Computed values

Crystal  Symmetry  Functional  Remark  Result
Cd5MgAs2Cl6  P-3m1  r2SCAN+rVV10  -  electron effective mass m* 0.27 m₀
intermetallic Ba3Zn4Ga2  C2/m  r²SCAN  -  n(Ba 5p) per atom summed over filled states 6.0; occupied Ba 5p band center relative to the Fermi level -13.86 eV; n(Zn 3d) per atom summed over filled states 10; occupied Zn 3d band center relative to the Fermi level -7.29 eV; n(Ga 4s) per atom summed over filled states 1.7; occupied Ga 4s band center relative to the Fermi level -5.82 eV
barium platinum arsenide (BaPt4As6)  C2/c  r²SCAN  -  conduction-band density-of-states effective mass 0.54 m₀; N_C (300 K) 9.9e+18 cm^-3; CB1–CB2 separation 0.55 eV; m_h 0.41 m₀; hole density-of-states effective mass 0.67 m₀; effective valence band density of states (300 K) 1.4e+19 cm^-3
VTiCAs  P63mc  r²SCAN  -  absolute value of eQV_zz/h at the arsenic nucleus 77.1 MHz; highest nuclear quadrupole resonance frequency of arsenic 38.5 MHz
intermetallic CaY5Zn6  Cmmm  r²SCAN  -  shear elastic modulus 36.1 GPa; Young's modulus E 90.3 GPa; ν 0.25; theoretical density 5.31 g cm⁻³; bulk modulus 60.3 GPa; A^U 0.55
K3CuGe4  Pmmn  HSE06  -  computed E_gap 1.34 eV
lanthanum nickel ruthenium antimonide (La2Ni3RuSb4)  P-4m2  r²SCAN  metallic, and in good metals electrons carry most of the heat  K/G 2.49; P-wave velocity V_P 4.45 km/s; S-wave velocity V_S 2.27 km/s; average elastic wave velocity v_m 2.55 km/s; characteristic Debye temperature Θ 277 K; lower limit of lattice thermal conductivity 0.66 W/m·K
intermetallic La4RuCu3  P4/mmm  r²SCAN  -  n(La 5d) per atom summed over filled states 2.3; occupied La 5d band center relative to the Fermi level -2.02 eV; n(La 4f) per atom summed over filled states 0.2; occupied La 4f band center relative to the Fermi level -1.55 eV; n(Ru 4d) per atom summed over filled states 7.4; occupied Ru 4d band center relative to the Fermi level -1.80 eV
intermetallic Sr4HgSn2  R-3m  r²SCAN  -  avg. Bader vol. (Sr) 23.6 Å^3; avg. Bader vol. (Hg) 37.6 Å^3; avg. Bader vol. (Sn) 63.5 Å^3
strontium lanthanum rhodium arsenide (SrLaRh5As2)  P4/mmm  r²SCAN  -  Sr 4d projected DOS at the Fermi level (states/eV per Sr atom) 0.096; La 5d projected DOS at the Fermi level (states/eV per La atom) 0.18; La 4f projected DOS at the Fermi level (states/eV per La atom) 0.020; Rh 4d projected DOS at the Fermi level (states/eV per Rh atom) 0.58; As 4s projected DOS at the Fermi level (states/eV per As atom) 0.025; As 4p projected DOS at the Fermi level (states/eV per As atom) 0.17
HgKSbS3  C2/c  r2SCAN+rVV10  -  pressure coefficient of the band gap dE_g/dP -132 meV/GPa; computed hydrostatic deformation potential of the gap (dE_g/dlnV) 2.82 eV; computed change in the smallest direct energy gap per unit volumetric strain 0.91 eV; bulk modulus 21.3 GPa
NaRhTe2  P-3m1  r2SCAN+rVV10  -  in-plane (ab) electron effective mass 0.24 m₀; conduction-band effective mass along c 0.35 m₀
Hf6NiAl2  P-62m  r²SCAN  -  L* (CIELAB colour) 78; CIE a* -1; CIELAB yellow-blue coordinate b* 0.00; chroma C* 1
intermetallic ZrVIr  Amm2  r²SCAN  -  average Zr Bader charge 1.46 e; average V Bader charge 0.27 e; average Ir Bader charge -1.74 e
ytterbium iron oxide (YbFe2O4)  C2/m  r2SCAN+U  -  average Yb Bader charge 2.06 e; average Fe Bader charge 1.70 e; average O Bader charge -1.37 e
KPd2P3O12  R-3  r²SCAN  -  average volume per atom 12.1 Å³/atom
lithium bismuth iodide (Li3BiI6)  C2  r2SCAN shifted to the HSE06 gap + SOC  -  refractive index at 589 nm nearly normal to the ab plane 2.72; refractive index for 589 nm light polarised at an angle of 7° to the a-axis 2.79; real part of the refractive index for E ∥ b at 589 nm 2.82
C20H28MnNa2O26  C2/m  r2SCAN+U+rVV10  -  electron m* (∥ a) 2.1 m₀; effective electron mass in the b direction 30 m₀
intermetallic Nb2V3Pt  P63/mmc  r²SCAN  -  optical dielectric constant (real part, 633 nm) 1.3; ε_2 at 633 nm 32
BaSc2O4  C2/c  GW (G0W0 from r2SCAN)  -  computed E_gap 6.42 eV
Cr2Cu2As3O  P4/nmm  r2SCAN+rVV10  -  n(Cr 3d) per atom summed over filled states 4.7; occupied Cr 3d band center relative to the Fermi level -2.33 eV; n(Cu 3d) per atom summed over filled states 9.7; occupied Cu 3d band center relative to the Fermi level -3.42 eV; n(As 4s) per atom summed over filled states 1.8; occupied As 4s band center relative to the Fermi level -11.09 eV
lanthanum rhodium boride (LaRh12B6)  R-3m  r²SCAN  -  average La Bader charge 1.75 e; average Rh Bader charge -0.16 e; average B Bader charge 0.02 e
calcium vanadium oxide (CaV4O8)  Cm  r2SCAN+U  -  electron effective mass m* 4.40 m₀
intermetallic Zr6NbBi2  P-62m  r²SCAN  -  interband contribution to ε_2 at 3 eV 16; interband contribution to ε_2 at 5 eV 12
thallium bismuth zinc chloride (TlBiZn2Cl8)  R-3  r2SCAN+rVV10  -  conduction-band density-of-states effective mass 3.7 m₀; N_C (300 K) 1.8e+20 cm^-3; CB1–CB2 separation 0.18 eV; m_h 7.1 m₀; hole density-of-states effective mass 12 m₀; effective valence band density of states (300 K) 9.8e+20 cm^-3
sodium neptunium nitride (Na2NpN3)  C2/m  r²SCAN  -  m_e* (7° from [100]) 6.3 m₀; electron effective mass in a direction tilted 7 degrees from the perpendicular to the ab plane 26 m₀; effective electron mass in the b direction 29 m₀
intermetallic Mg4Au3Bi  R-3m  r²SCAN  -  average Mg Bader charge 1.60 e; average Au Bader charge -1.63 e; average Bi Bader charge -1.51 e
Zn2HgAuMg2Sc2  P-4m2  r²SCAN  -  L* (CIELAB colour) 70; CIE a* 12; CIELAB yellow-blue coordinate b* -7; chroma C* 13
BiAlBr6  P-1  r2SCAN+rVV10  -  conduction-band density-of-states effective mass 1.1 m₀; N_C (300 K) 3.1e+19 cm^-3; CB1–CB2 separation 0.29 eV; m_h 5.2 m₀; hole density-of-states effective mass 7.5 m₀; effective valence band density of states (300 K) 5.2e+20 cm^-3
intermetallic CrCoNi  Imm2  r²SCAN  -  largest sphere-integrated spin magnetic moment 2.34 Bohr magnetons
lanthanum tin silicide (La2SnSi2)  P4/mbm  r²SCAN  -  elastic modulus c11 79.5 GPa; elastic modulus c12 55.4 GPa; elastic modulus c13 49.8 GPa; elastic modulus c33 136 GPa; elastic modulus c44 41.9 GPa; elastic modulus c66 30.1 GPa
intermetallic Pd5ZnIn4  P4/mmm  r²SCAN  -  formation energy from the elements -0.56 eV atom⁻¹